Computed values

HSE predicts that α-Bi (+1.5% uniaxial strain along [1-100]) has a computed band gap Eg of 0.00 eV. In the lab, unstrained Bi (R-3m) shows a smallest direct gap of 0.01 eV (0 K, L-point gap of a semimetal, indirect band overlap).

PBEsol+DMFT gives BaNiPF (space group No. 129) (-1.6% biaxial strain in the (001) plane) a computed band gap Eg of 0.00 eV.

BEEF-vdW predicts that Sr₉Te₂Se (space group No. 12) (on the lattice of Ba9Te2Se) has a computed band gap Eg of 0.00 eV.

rev-vdW-DF2 gives Hf₃S₃Se₂Te (space group No. 156) (+2.25% biaxial strain in the (0001) plane) a computed band gap Eg of 0.00 eV.

mBEEF gives Li2HfCl6 (space group R-3) a computed band gap Eg of 4.72 eV.

GGA-PBEsol predicts that Ta4Al (space group I4/m) has a computed band gap Eg of 0.00 eV.

HISS+SOC gives the Ca-Ag-Y compound Ca₂AgY (space group No. 99) a computed band gap Eg of 0.00 eV.

DSH predicts that sodium indium gallium hydride (Na₂InGaH₄) (space group No. 38) (+2.4% uniaxial strain along [001], other dimensions held) has a computed band gap Eg of 1.86 eV.

HSE predicts that Sr2PbO4-type Cd₂SnO₄ (+2.4% biaxial strain in the (100) plane, other dimensions held) has a computed band gap Eg of 1.90 eV.

GGA-PBEsol gives tetragonal scheelite BiVO₄ (+2% biaxial strain in the (001) plane) a computed band gap Eg of 2.10 eV.

HSE gives HfTiSe₂Te₂ (space group No. 156) a computed band gap Eg of 0.00 eV.

GW (G0W0@HSE06) gives tetrarooseveltite (BiAsO₄) a computed band gap Eg of 5.13 eV.